Simulation summary

[r²SCAN+rVV10] CaSO4·2H2O (C2/c): average Ca Bader charge = 1.68 e, average H Bader charge = 0.63 e, average S Bader charge = 4.08 e, average O Bader charge = -1.38 e
[r²SCAN+rVV10] Cs2TcBrCl5 (I4mm): site-averaged Tc spin moment (incl. induced contributions) = 3 μB
[r²SCAN+U] CaMgMnF₆ (P3̄1c, No. 163): B0 = 83 GPa
[r²SCAN+rVV10] GeSiSe₃ (P3̄1m, No. 162): plasma energy = 2.46 eV, √⟨v_F²⟩ = 3.29 ×10⁵ m/s, λ × ρ0 = 34.7 ×10⁻¹⁶ Ω m², ħω_p,min = 2.06 eV, largest principal value of ωp = 2.64 eV, resistivity × MFP along the best axis = 32.7 ×10⁻¹⁶ Ω m²
[r²SCAN] ZrAu₂Zn (Pmmn, No. 59): energy width ΔE of the hyperbolic window = 0.00 eV, average imaginary part of the interband relative permittivity (800–2500 nm) = 29
[r²SCAN] Ba₂La₂MgTi₃O₁₂ (R3̄m, No. 166): 5p orbital population per Ba atom (occupied states) = 5.9, occupied Ba 5p band centre relative to the VBM = -10.19 eV, 5d orbital population per La atom (occupied states) = 1.1, occupied La 5d band centre relative to the VBM = -2.55 eV, 4f orbital population per La atom (occupied states) = 0.2, occupied La 4f band centre relative to the VBM = -1.52 eV
[r²SCAN] Sr₂AuZnN (P2₁/m, No. 11): average Sr Bader charge = 1.41 e, average Au Bader charge = -1.31 e, average Zn Bader charge = 0.27 e, average N Bader charge = -1.79 e
[r²SCAN+rVV10] LaSb2 (P21/c): Vzz at the La nucleus = -5.25 ×10²¹ V/m², ηQ(La) = 0.78, magnitude of CQ(La) = 26.1 MHz, highest La NQR frequency = 5.24 MHz
[r²SCAN+rVV10] TaSe2S (Cmcm): CIE 1976 lightness = 61, CIELAB a* = 2, b* value = -5, C*ab = 5
[r²SCAN] V₂Co₉Zn (P4/mmm, No. 123): Co–Co nearest-neighbor distance = 2.47 Å, V–Co nearest-neighbor distance = 2.47 Å, Co–Zn nearest-neighbor distance = 2.49 Å
[HSE] InTa₄S₈ (P6₃/mmc, No. 194): calculated Eg^SOC = 0.00 eV
[r²SCAN] La₃ONSe₂ (C2/m, No. 12): shear elastic modulus = 26.9 GPa, E = 68.4 GPa, Poisson's ratio ν = 0.27, ρ_calc = 5.91 g/cm³, B = 34.4 GPa, universal anisotropy index (5G_V/GR + KV/KR − 6) = 4.6
[r²SCAN] CoPtCuGa (F-43m): average Co Bader charge = 0.25 e, average Pt Bader charge = -1.05 e, average Cu Bader charge = 0.19 e, average Ga Bader charge = 0.61 e
[r²SCAN] β-YAl₃: real part of the relative permittivity at 633 nm = 2.4, imaginary part of the dielectric function at 633 nm = 28
[r²SCAN+U shifted to the HSE06 gap] Ni₂O(SO₄) (I4₁/amd, No. 141): refractive index n (λ → ∞) = 1.80, ε∞ = 3.25, refractive index at a wavelength of 589 nm = 1.83, static electronic birefringence = 0.007, birefringence at 589 nm = 0.003, Vd = 41
[r²SCAN] W₂MoCr (P4/mmm, No. 123): electronic density of states at the Fermi level N(EF) = 0.51 per eV per atom
[r²SCAN+rVV10] Bi₂MgTe₄ (R3̄m, No. 166): occupied Te 5p band centre relative to the VBM = -2.28 eV
[r²SCAN] MgPd3Au2 (Cmmm): Fermi-level density of states g(EF) in the presence of SOC = 0.27 per eV per atom
[r²SCAN+rVV10] SrCaMgSbAs (Cmc2₁, No. 36), 121Sb Mössbauer resonance: isomeric shift of Sb referred to InSb = 1.50 mm/s, quadrupolar coupling constant at the Sb nucleus = -3.49 mm/s, Vzz at the Sb nucleus = 7.97 ×10²¹ V/m², ηQ(Sb) = 0.48
[r²SCAN+U+rVV10] CdMnGeCl₆ (P4₂nm, No. 102): Mn–Cl nearest-neighbor distance = 2.53 Å, Cd–Cl nearest-neighbor distance = 2.62 Å, Ge–Cl nearest-neighbor distance = 2.64 Å
[r²SCAN] tetragonal NbO(PO₄): hole effective mass in the ab plane = 3.0 mₑ, hole effective mass along the c axis = 2.0 mₑ
[r²SCAN+rVV10 shifted to the HSE06 gap] K₃Al₂Bi₃ (Cmcm, No. 63): calculated absorption threshold measured from the band-gap energy = 0.07 eV, energy at which direct absorption first reaches 10 per micrometre = 1.81 eV, optical absorption coefficient for vertical transitions at a wavelength of 589 nm = 22 per μm, ideal solar cell efficiency η (thickness L = 0.5 μm, direct absorption) = 23.8 %
[r²SCAN+U] Ca₂LaCu₂GaO₇ (Ima2, No. 46): 4s orbital population per Ga atom (occupied states) = 0.5, occupied Ga 4s band centre relative to the VBM = -5.80 eV, 4p orbital population per Ga atom (occupied states) = 0.8, occupied Ga 4p band centre relative to the VBM = -3.54 eV, 2p orbital population per O atom (occupied states) = 5.1, occupied O 2p band centre relative to the VBM = -2.48 eV
[r²SCAN] Mg14CoMnO16 (Pmmm): Neel temperature = 138 K, mean-field critical temperature = 324 K, paramagnetic Curie–Weiss temperature = -288 K, bandwidth of spin-wave excitations = 62 meV, spin-wave velocity vsw (maximum) = 19 km/s